formula & symmetry & system & method & remark & result & expt. \\
\hline
ilmenite-type ZnGeO$_3$ & R$\bar{3}$, rhombohedral & - & TASK & - & calculated largest gap near E$_F$ 4.161 eV; calculated energy gap between occupied and unoccupied states 4.161 eV & - \\
In$_2$O$_3$ & Pbcn, orthorhombic & - & HSE06@PBE & - & calculated bandgap 2.40 eV & In2O3 (Ia-3): band gap = 2.61 eV \\
TiSiC$_2$ & P$\bar{4}$m2, tetragonal & - & HSE & - & formation enthalpy -0.13 eV per atom & - \\
wolframite-type MgMoO$_4$ & - & (001) surface plane, t$_{film}$ = 4.9 Å & HISS & - & ionization potential (IP) 9.56 eV & - \\
NbWAlC & P$\bar{3}$m1, trigonal & neutral Al$_{C}$ (next to 6 W), 32-atom supercell, elemental reference states & PET-OMat-S (machine-learned potential) & - & defect formation enthalpy ΔH$_f$ 4.59 eV & - \\
Ru$_3$Co & P6$_3$/mmc, hexagonal & (10$\bar{1}$0) surface plane, t$_{film}$ = 4.6 Å & GGA-PBEsol & - & surface energy 3.16 J/m² & - \\
FeRh$_4$Si$_2$ & R$\bar{3}$m, rhombohedral & Ni$_{Fe}$, 1/4 substitution & GGA-PBEsol & - & substitution energy E$_{sub}$ -0.02 eV & - \\
Pd$_5$Au$_4$Ag$_2$ & P$\bar{1}$, triclinic & (100) surface plane, t$_{film}$ = 4.8 Å & HSEsol & doubtful: it includes the strain energy of another functional's geometry & surface energy 1.68 J/m² & - \\